| Formula | Symmetry | Theory | Result |
|---|---|---|---|
| NH4V3O8 | P21/m | r2SCAN+rVV10 | valence-band density-of-states effective mass 8.8 mₑ; effective density of states in the valence band at 300 K 6.6e+20 per cm³; E(VB) − E(VB−1) 0.00 eV |
| indium(III) bromide | C2/m | r2SCAN+rVV10 | valence-band density-of-states effective mass 2.5 mₑ; effective density of states in the valence band at 300 K 1e+20 per cm³; E(VB) − E(VB−1) 0.04 eV |
| calcium bromide iodide | P2₁/m | r2SCAN+rVV10 | valence-band density-of-states effective mass 1.6 mₑ; effective density of states in the valence band at 300 K 4.9e+19 per cm³; E(VB) − E(VB−1) 0.07 eV |
| Ruddlesden–Popper bilayer strontium ruthenate | Ccce | HSE06 | valence-band density-of-states effective mass 3.3 mₑ; effective density of states in the valence band at 300 K 1.5e+20 per cm³ |
| ordered TiNBr₀.₅Cl₀.₅ | Pmm2 | r2SCAN+rVV10 | valence-band density-of-states effective mass 1.2 mₑ; effective density of states in the valence band at 300 K 3.2e+19 per cm³; E(VB) − E(VB−1) 0.29 eV |
| Be1 F4 In1 Na1 | P2₁/m | r2SCAN+rVV10 | valence-band density-of-states effective mass 3.1 mₑ; effective density of states in the valence band at 300 K 1.4e+20 per cm³; E(VB) − E(VB−1) 1.71 eV |
| thallium(I) carbonate | C2/m | r2SCAN+rVV10 | valence-band density-of-states effective mass 3.4 mₑ; effective density of states in the valence band at 300 K 1.5e+20 per cm³; E(VB) − E(VB−1) 0.09 eV |
| As1 Br1 Mg1 S2 | C2/m | r2SCAN+rVV10 | valence-band density-of-states effective mass 3.9 mₑ; effective density of states in the valence band at 300 K 1.9e+20 per cm³; E(VB) − E(VB−1) 0.08 eV |
| gallium(II) selenide | C2/m | r2SCAN+rVV10 | valence-band density-of-states effective mass 1.4 mₑ; effective density of states in the valence band at 300 K 4.1e+19 per cm³; E(VB) − E(VB−1) 0.09 eV |
| Cl1 Li1 O2 Te1 | P2₁/m | r2SCAN+rVV10 | valence-band density-of-states effective mass 4.6 mₑ; effective density of states in the valence band at 300 K 2.4e+20 per cm³; E(VB) − E(VB−1) 0.46 eV |
| C₂HAgN₄O₂ | P2₁/c | r2SCAN+rVV10 | valence-band density-of-states effective mass 7.6 mₑ; effective density of states in the valence band at 300 K 5.2e+20 per cm³; E(VB) − E(VB−1) 0.00 eV |
| Br2 F4 Re1 Tl2 | C2/m | r2SCAN+rVV10 | valence-band density-of-states effective mass 20 mₑ; effective density of states in the valence band at 300 K 2.3e+21 per cm³; E(VB) − E(VB−1) in the spin channel of the valence-band maximum 0.23 eV |
| HgC₄N₂H₄Cl₂ | C2/m | r2SCAN+rVV10 | valence-band density-of-states effective mass 2.2 mₑ; effective density of states in the valence band at 300 K 8.3e+19 per cm³; E(VB) − E(VB−1) 0.13 eV |
| C₁₄H₉LaN₂O₁₀ | P1̄ | r2SCAN+rVV10 | valence-band density-of-states effective mass 6.4 mₑ; effective density of states in the valence band at 300 K 4.1e+20 per cm³; E(VB) − E(VB−1) 0.02 eV |
| Cl6 Ru1 Zn1 | C2/m | r2SCAN+rVV10 | valence-band density-of-states effective mass 7.9 mₑ; effective density of states in the valence band at 300 K 5.6e+20 per cm³; E(VB) − E(VB−1) in the spin channel of the valence-band maximum 0.44 eV |
| Ni1 P1 S1 | Pbcn | r2SCAN+rVV10 | valence-band density-of-states effective mass 7.4 mₑ; effective density of states in the valence band at 300 K 5e+20 per cm³; E(VB) − E(VB−1) 0.00 eV |
| Ca1 I4 Mn1 | C2/m | r2SCAN+U+rVV10 | valence-band density-of-states effective mass 2.1 mₑ; effective density of states in the valence band at 300 K 7.5e+19 per cm³; E(VB) − E(VB−1) in the spin channel of the valence-band maximum 0.10 eV |
| InF | Pbcm | r2SCAN+rVV10 | valence-band density-of-states effective mass 0.51 mₑ; effective density of states in the valence band at 300 K 9.1e+18 per cm³; E(VB) − E(VB−1) 1.12 eV |
| Br6 Rh1 Sb1 | C2 | r2SCAN+rVV10 | valence-band density-of-states effective mass 2.0 mₑ; effective density of states in the valence band at 300 K 6.9e+19 per cm³; E(VB) − E(VB−1) 0.84 eV |
| C₈H₄O₄Zn | P2₁/c | r2SCAN+rVV10 | valence-band density-of-states effective mass 10 mₑ; effective density of states in the valence band at 300 K 8e+20 per cm³; E(VB) − E(VB−1) 0.00 eV |
| Hf2 S6 Te1 | C2/m | r2SCAN+rVV10 | valence-band density-of-states effective mass 2.4 mₑ; effective density of states in the valence band at 300 K 9.4e+19 per cm³; E(VB) − E(VB−1) 0.43 eV |
| Cl1 Fe1 H1 O1 | P2₁/c | r2SCAN+U+rVV10 | valence-band density-of-states effective mass 20 mₑ; effective density of states in the valence band at 300 K 2.2e+21 per cm³; E(VB) − E(VB−1) in the spin channel of the valence-band maximum 0.00 eV |
| Ag1 Ga1 P2 S6 | C2 | r2SCAN+rVV10 | valence-band density-of-states effective mass 1.5 mₑ; effective density of states in the valence band at 300 K 4.4e+19 per cm³; E(VB) − E(VB−1) 0.32 eV |
| Ca2BrCl3 | C2/m | r2SCAN+rVV10 | valence-band density-of-states effective mass 2.5 mₑ; effective density of states in the valence band at 300 K 9.7e+19 per cm³; E(VB) − E(VB−1) 0.16 eV |